With r2SCAN + SOC + Boltzmann transport with a constant mean free path, we obtain for Pt3Sc2Si2 (Pbam) (r²SCAN geometry, c < a < b setting) (remark: not checked against measurements) a transverse orbital magnetoresistance Δρ/ρ (averaged over three axes, with field times mean free path at 100 T nm) of 1.6 %, a transverse orbital magnetoresistance Δρ/ρ (averaged over three axes, with field times mean free path at 1000 T nm) of 46 %, a longitudinal orbital magnetoresistance Δρ/ρ (averaged over three axes, with field times mean free path at 100 T nm) of 0.16 % and a longitudinal orbital magnetoresistance Δρ/ρ (averaged over three axes, with field times mean free path at 1000 T nm) of 3.8 %.

Calculations on La4C2Cl5 (Immm) (structure optimized with r2SCAN, axes chosen so that c > b > a) with LAK + Boltzmann transport with a constant mean free path (remark: not checked against measurements; without dispersion, so weakly bound layers or chains may lie too far apart) yield a transverse orbital magnetoresistance Δρ/ρ (averaged over three axes, with field times mean free path at 100 T nm) of 0.83 %, a transverse orbital magnetoresistance Δρ/ρ (averaged over three axes, with field times mean free path at 1000 T nm) of 52 %, a longitudinal orbital magnetoresistance Δρ/ρ (averaged over three axes, with field times mean free path at 100 T nm) of 0.35 % and a longitudinal orbital magnetoresistance Δρ/ρ (averaged over three axes, with field times mean free path at 1000 T nm) of 8.0 %.

Calculations on C15 TaV2 (Fd-3m) (r2SCAN structure) with PBEsol + Boltzmann transport with a constant mean free path (remark: not checked against measurements) yield a transverse orbital magnetoresistance Δρ/ρ (averaged over three axes, with field times mean free path at 100 T nm) of 2.3 %, a transverse orbital magnetoresistance Δρ/ρ (averaged over three axes, with field times mean free path at 1000 T nm) of 48 %, a longitudinal orbital magnetoresistance Δρ/ρ (averaged over three axes, with field times mean free path at 100 T nm) of 1.1 % and a longitudinal orbital magnetoresistance Δρ/ρ (averaged over three axes, with field times mean free path at 1000 T nm) of 18 %.

With r2SCAN + SOC + Boltzmann transport with a constant mean free path, we obtain for Ni2TaTe2 (Pnma) (r²SCAN geometry, b < a < c setting) (remark: not checked against measurements; without dispersion, so weakly bound layers or chains may lie too far apart) a transverse orbital magnetoresistance Δρ/ρ (averaged over three axes, with field times mean free path at 100 T nm) of 3.1 %, a transverse orbital magnetoresistance Δρ/ρ (averaged over three axes, with field times mean free path at 1000 T nm) of 96 %, a longitudinal orbital magnetoresistance Δρ/ρ (averaged over three axes, with field times mean free path at 100 T nm) of 0.68 % and a longitudinal orbital magnetoresistance Δρ/ρ (averaged over three axes, with field times mean free path at 1000 T nm) of 13 %.

With HSE06 + Boltzmann transport with a constant mean free path, we obtain for PbCdCa (P-62m) (after r2SCAN structural relaxation) (remark: not checked against measurements) a transverse orbital magnetoresistance Δρ/ρ (averaged over three axes, with field times mean free path at 100 T nm) of 2.2 %, a transverse orbital magnetoresistance Δρ/ρ (averaged over three axes, with field times mean free path at 1000 T nm) of 94 %, a longitudinal orbital magnetoresistance Δρ/ρ (averaged over three axes, with field times mean free path at 100 T nm) of 0.68 % and a longitudinal orbital magnetoresistance Δρ/ρ (averaged over three axes, with field times mean free path at 1000 T nm) of 14 %.

Calculations on SnIrY (Pnma) (r²SCAN geometry, b < a < c setting) with LAK + Boltzmann transport with a constant mean free path (remark: not checked against measurements) yield a transverse orbital magnetoresistance Δρ/ρ (averaged over three axes, with field times mean free path at 100 T nm) of 2.4 %, a transverse orbital magnetoresistance Δρ/ρ (averaged over three axes, with field times mean free path at 1000 T nm) of 49 %, a longitudinal orbital magnetoresistance Δρ/ρ (averaged over three axes, with field times mean free path at 100 T nm) of 1.0 % and a longitudinal orbital magnetoresistance Δρ/ρ (averaged over three axes, with field times mean free path at 1000 T nm) of 17 %.

With r2SCAN + Boltzmann transport with a constant mean free path, we obtain for In11Sr3 (Immm) (structure optimized with r2SCAN, axes chosen so that c > b > a) (remark: not checked against measurements) a transverse orbital magnetoresistance Δρ/ρ (averaged over three axes, with field times mean free path at 100 T nm) of 6.2 %, a transverse orbital magnetoresistance Δρ/ρ (averaged over three axes, with field times mean free path at 1000 T nm) of 110 %, a longitudinal orbital magnetoresistance Δρ/ρ (averaged over three axes, with field times mean free path at 100 T nm) of 3.3 % and a longitudinal orbital magnetoresistance Δρ/ρ (averaged over three axes, with field times mean free path at 1000 T nm) of 42 %.

With r2SCAN + Boltzmann transport with a constant mean free path, we obtain for rock salt TiC (after r2SCAN structural relaxation) (remark: not checked against measurements) a transverse orbital magnetoresistance Δρ/ρ (averaged over three axes, with field times mean free path at 100 T nm) of 1.1 %, a transverse orbital magnetoresistance Δρ/ρ (averaged over three axes, with field times mean free path at 1000 T nm) of 52 %, a longitudinal orbital magnetoresistance Δρ/ρ (averaged over three axes, with field times mean free path at 100 T nm) of 0.095 % and a longitudinal orbital magnetoresistance Δρ/ρ (averaged over three axes, with field times mean free path at 1000 T nm) of 1.9 %.